Task: estimate the r2SCAN+rVV10 result for the etch step (*O)2SiF2 + PF5(g) → (*O)SiF3 + *OPF4 (PF5 breaking the Si-O back bond; once the site has reacted with 1 HF) on amorphous SiO₂ surface with a coverage of 4.1 OH/nm² (reacting Si: initial d(Si-F) = 1.57, 1.58 Å, d(Si-O) = 1.59, 1.61 Å, 1.59 Å bond broken, 1.45 nm² supercell) (remark: one patch of a glass that a learned potential made; one site of one small amorphous model; the surface is metastable, as it has a lower form; charges from the smooth valence density).
Answer: total Bader charge of the atoms that came from the gas (at the transition state) -0.12 e and total Bader charge of the atoms that came from the gas (with the products adsorbed) -0.13 e